DFT results

| formula | case | theory | remark | result |
|---|---|---|---|---|
| Si dangling bond (Si₂Ge back-bonds) near the interface of SiO₂ with Si₀.₅Ge₀.₅(001) strained to the Si lattice | 0.8 Å into the Si0.5Ge0.5 from interface 2, total charge +1, reaction: Si-H + H on an anion → bare Si + H2 | r2SCAN | one path at one site in one model; the reactants have a lower arrangement; only H's modes are counted; the same calculation in HSE06 missed its lab check | vibrational zero-point term in the forward activation barrier for ¹H -0.116 eV; ZPE(TS) − ZPE(initial state), D isotope -0.082 eV; ZPE correction to the reverse activation energy (H) 0.013 eV; change in reverse barrier height due to zero-point energy, D case 0.009 eV; zero-point energy contribution to ΔE of reaction, with hydrogen -0.130 eV; ZPE(final state) − ZPE(initial state), D isotope -0.092 eV |
| an N dangling bond (backed by two Si) near the interface of Si3N4 on Si(001) | 1.6 Å into the amorphous Si3N4 from interface 2, total charge -1, reaction: N-H → bare N + H in a nearby bond | r2SCAN | one path at one site in one model; the bonds that change differ from those named; the products have a lower arrangement; only H's modes are counted, with one too many at the saddle; not checked against measurements | vibrational zero-point term in the forward activation barrier for ¹H -0.130 eV; ZPE(TS) − ZPE(initial state), D isotope -0.092 eV; ZPE correction to the reverse activation energy (H) -0.014 eV; change in reverse barrier height due to zero-point energy, D case -0.010 eV; zero-point energy contribution to ΔE of reaction, with hydrogen -0.116 eV; ZPE(final state) − ZPE(initial state), D isotope -0.082 eV |
| Si dangling bond (Si₂O back-bonds) near the interface of SiO₂ with Si₀.₇₅Ge₀.₂₅(001) strained to the Si lattice | 0.7 Å into the Si0.75Ge0.25 from interface 2, total charge +1, reaction: Si-H → H in one of that atom's back bonds | r2SCAN | one path at one site in one model; the end is hardly a minimum; only H's modes are counted, with one too many at the saddle; the same calculation in HSE06 missed its lab check | vibrational zero-point term in the forward activation barrier for ¹H -0.057 eV; ZPE(TS) − ZPE(initial state), D isotope -0.040 eV; ZPE correction to the reverse activation energy (H) -0.014 eV; change in reverse barrier height due to zero-point energy, D case -0.010 eV; zero-point energy contribution to ΔE of reaction, with hydrogen -0.043 eV; ZPE(final state) − ZPE(initial state), D isotope -0.030 eV |
| V_O centre in the near-interface region of Al₂O₃ on cation-terminated In₀.₅Ga₀.₅As(001) | 0.0 Å into the amorphous Al2O3 from interface 2, the lower cation-terminated (001) face of In0.5Ga0.5As against Al2O3, total charge +1, reaction: H in the O vacancy → the vacancy + H on a nearby anion | r2SCAN | one path at one site in one model; the products have a lower arrangement; only H's modes are counted; not checked against measurements | vibrational zero-point term in the forward activation barrier for ¹H -0.071 eV; ZPE(TS) − ZPE(initial state), D isotope -0.050 eV; ZPE correction to the reverse activation energy (H) -0.181 eV; change in reverse barrier height due to zero-point energy, D case -0.128 eV; zero-point energy contribution to ΔE of reaction, with hydrogen 0.110 eV; ZPE(final state) − ZPE(initial state), D isotope 0.078 eV |
| O vacancy near the interface of amorphous Al₂O₃ on monolayer WSe₂ | 5.8 Å into the amorphous Al2O3 from interface 1, total charge +1, reaction: H in the O vacancy → the vacancy + H on a nearby anion | r2SCAN+rVV10 | one path at one site in one model; only H's modes are counted; not checked against measurements | vibrational zero-point term in the forward activation barrier for ¹H -0.060 eV; ZPE(TS) − ZPE(initial state), D isotope -0.042 eV; ZPE correction to the reverse activation energy (H) -0.124 eV; change in reverse barrier height due to zero-point energy, D case -0.087 eV; zero-point energy contribution to ΔE of reaction, with hydrogen 0.064 eV; ZPE(final state) − ZPE(initial state), D isotope 0.045 eV |
| near-interface oxygen vacancy in a-Al₂O₃/a-SiO₂ | 0.9 Å into the amorphous SiO2 from interface 1, total charge 0, reaction: Si-Si + a free H atom → Si• + H-Si, or a bridge of H | r2SCAN | one path at one site in one model; the start is hardly a minimum; the reactants have a lower arrangement; only H's modes are counted; not checked against measurements | vibrational zero-point term in the forward activation barrier for ¹H 0.000 eV; ZPE(TS) − ZPE(initial state), D isotope 0.000 eV; ZPE correction to the reverse activation energy (H) -0.190 eV; change in reverse barrier height due to zero-point energy, D case -0.134 eV; zero-point energy contribution to ΔE of reaction, with hydrogen 0.190 eV; ZPE(final state) − ZPE(initial state), D isotope 0.135 eV |
| near-interface oxygen vacancy in the a-Al₂O₃/SnO(001) stack | 7.6 Å into the SnO from interface 1, total charge +1, reaction: H in the O vacancy → the vacancy + H on a nearby anion | r2SCAN+rVV10 | one path at one site in one model; only H's modes are counted; not checked against measurements | vibrational zero-point term in the forward activation barrier for ¹H -0.022 eV; ZPE(TS) − ZPE(initial state), D isotope -0.015 eV; ZPE correction to the reverse activation energy (H) -0.188 eV; change in reverse barrier height due to zero-point energy, D case -0.133 eV; zero-point energy contribution to ΔE of reaction, with hydrogen 0.166 eV; ZPE(final state) − ZPE(initial state), D isotope 0.118 eV |
| unsaturated bond on a Si atom bonded to three other Si atoms, close to the interface of HfSiO₄ on Si(001) | 0.5 Å into the Si from interface 2, the lower (001) face of Si against HfSiO4, total charge 0, reaction: Si-H → H in one of that atom's back bonds | r2SCAN | one path at one site in one model; only H's modes are counted; the same calculation in HSE06 missed its lab check | vibrational zero-point term in the forward activation barrier for ¹H -0.050 eV; ZPE(TS) − ZPE(initial state), D isotope -0.035 eV; ZPE correction to the reverse activation energy (H) -0.021 eV; change in reverse barrier height due to zero-point energy, D case -0.015 eV; zero-point energy contribution to ΔE of reaction, with hydrogen -0.028 eV; ZPE(final state) − ZPE(initial state), D isotope -0.020 eV |
| an O vacancy near the interface of HfO2 on Si(001) | 0.3 Å into the amorphous HfO2 from interface 1, the upper (001) face of Si against HfO2, total charge +2, reaction: H in the O vacancy + H on a nearby anion → the vacancy + H2 | r2SCAN | one path at one site in one model; only H's modes are counted; not checked against measurements | vibrational zero-point term in the forward activation barrier for ¹H -0.071 eV; ZPE(TS) − ZPE(initial state), D isotope -0.050 eV; ZPE correction to the reverse activation energy (H) -0.007 eV; change in reverse barrier height due to zero-point energy, D case -0.005 eV; zero-point energy contribution to ΔE of reaction, with hydrogen -0.064 eV; ZPE(final state) − ZPE(initial state), D isotope -0.045 eV |
| Ru(CH₂CHCH₂)₂(ads) → Ru(CH₂CHCH₂)(CH₂CCH₂)(ads) + H(ads) on the Ru(0001) surface | - | rev-vdW-DF2 | - | change in forward activation energy on including zero-point energy -0.14 eV |
| a Ge dangling bond (backed by three Ge) near the interface of HfO2 on Ge(001) | 0.7 Å into the Ge from interface 2, the lower (001) face of Ge against HfO2, total charge 0, reaction: Ge• + HF → Ge-F + H | r2SCAN | one path at one site in one model; the released atom ends up bonded, not free; only H's modes are counted, with one too many at the saddle; not checked against measurements | vibrational zero-point term in the forward activation barrier for ¹H -0.101 eV; ZPE(TS) − ZPE(initial state), D isotope -0.072 eV; ZPE correction to the reverse activation energy (H) -0.143 eV; change in reverse barrier height due to zero-point energy, D case -0.101 eV; zero-point energy contribution to ΔE of reaction, with hydrogen 0.042 eV; ZPE(final state) − ZPE(initial state), D isotope 0.030 eV |
| SiO2 on Si(001) | Si dangling bond (backed by three Si, a model of the Pb1 centre) near the interface, 0.6 Å into the Si from interface 2, total charge -1, reaction: Si-H → bare Si + H in a nearby bond | r2SCAN | one path at one site in one model; more than one step, with one saddle converged; only H's modes are counted, with one too many at the saddle; the same calculation in HSE06 missed its lab check | vibrational zero-point term in the forward activation barrier for ¹H -0.008 eV; ZPE(TS) − ZPE(initial state), D isotope -0.005 eV; ZPE correction to the reverse activation energy (H) -0.004 eV; change in reverse barrier height due to zero-point energy, D case -0.003 eV; zero-point energy contribution to ΔE of reaction, with hydrogen -0.003 eV; ZPE(final state) − ZPE(initial state), D isotope -0.002 eV |
| reaction Mo(C6H6)2* + O* → Mo(cyclo[CCHCHCHCHCH])(C6H6)* + OH* on Mo(321) | - | rev-vdW-DF2 | the barrier may be far too high, as the path may not begin at the reactant's lowest pose | change in forward activation energy on including zero-point energy -0.16 eV |
| In DB (neighbors: 2 P, 1 O) near the Al₂O₃/InP(001) interface (In-terminated InP) | 0.4 Å into the InP from interface 2, the lower cation-terminated (001) face of InP against Al2O3, total charge +1, reaction: In-H + H on an anion → bare In + H2 | r2SCAN | one path at one site in one model; only H's modes are counted; not checked against measurements | vibrational zero-point term in the forward activation barrier for ¹H -0.063 eV; ZPE(TS) − ZPE(initial state), D isotope -0.045 eV; ZPE correction to the reverse activation energy (H) 0.014 eV; change in reverse barrier height due to zero-point energy, D case 0.010 eV; zero-point energy contribution to ΔE of reaction, with hydrogen -0.078 eV; ZPE(final state) − ZPE(initial state), D isotope -0.055 eV |
| an O vacancy near the interface of GeO2 on Ge(001) | 5.1 Å into the amorphous GeO2 from interface 2, total charge 0, reaction: Ge-Ge + H2O → Ge-OH + H-Ge | r2SCAN | one path at one site in one model; may include a change elsewhere in the stack; the top is that of the reactants' approach, before the bond breaks; only H's modes are counted, with one too many at the saddle; not checked against measurements | vibrational zero-point term in the forward activation barrier for ¹H -0.004 eV; ZPE(TS) − ZPE(initial state), D isotope -0.003 eV; ZPE correction to the reverse activation energy (H) 0.089 eV; change in reverse barrier height due to zero-point energy, D case 0.063 eV; zero-point energy contribution to ΔE of reaction, with hydrogen -0.093 eV; ZPE(final state) − ZPE(initial state), D isotope -0.066 eV |
| regular Si-O bonding site near the all-amorphous interface of La₂O₃ on SiO₂ | 2.7 Å into the amorphous SiO2 from interface 1, total charge 0, reaction: Si-O + NH3 → Si-NH2 + H-O | r2SCAN | one path at one site in one model; only H's modes are counted; not checked against measurements | vibrational zero-point term in the forward activation barrier for ¹H -0.153 eV; ZPE(TS) − ZPE(initial state), D isotope -0.108 eV; ZPE correction to the reverse activation energy (H) -0.116 eV; change in reverse barrier height due to zero-point energy, D case -0.082 eV; zero-point energy contribution to ΔE of reaction, with hydrogen -0.037 eV; ZPE(final state) − ZPE(initial state), D isotope -0.026 eV |
| near-interface oxygen vacancy in a-Al₂O₃/a-InGa₃Zn₂O₈ | 2.3 Å into the amorphous InGa3Zn2O8 from interface 2, total charge 0, reaction: the O vacancy + H2 → 2 H on its cations | r2SCAN | one path at one site in one model; only one step of a longer route, starting from an intermediate; only H's modes are counted; not checked against measurements | vibrational zero-point term in the forward activation barrier for ¹H -0.063 eV; ZPE(TS) − ZPE(initial state), D isotope -0.044 eV; ZPE correction to the reverse activation energy (H) -0.009 eV; change in reverse barrier height due to zero-point energy, D case -0.007 eV; zero-point energy contribution to ΔE of reaction, with hydrogen -0.053 eV; ZPE(final state) − ZPE(initial state), D isotope -0.038 eV |
| •Si≡(Ge,O,Si) dangling bond near the interface of the HfO₂/SiO₂/Si₀.₅Ge₀.₅(001) stack with the Si₀.₅Ge₀.₅ strained to Si | 0.4 Å into the Si0.5Ge0.5 from interface 4, the lower (001) face of Si0.5Ge0.5 against SiO2, total charge 0, reaction: Si-H + H′2 → Si-H′ + HH′ | r2SCAN | one path at one site in one model; the products have a lower arrangement; only H's modes are counted; the same calculation in HSE06 missed its lab check | vibrational zero-point term in the forward activation barrier for ¹H -0.029 eV; ZPE(TS) − ZPE(initial state), D isotope -0.020 eV; ZPE correction to the reverse activation energy (H) -0.052 eV; change in reverse barrier height due to zero-point energy, D case -0.036 eV; zero-point energy contribution to ΔE of reaction, with hydrogen 0.023 eV; ZPE(final state) − ZPE(initial state), D isotope 0.016 eV |